First-principles data

Formula & Symmetry & Functional & Density of states within about 0.4 eV of the Fermi level [states/eV per atom] \\
\hline
rock-salt HfC & Fm-3m & vdW-DF-cx & 0.151 \\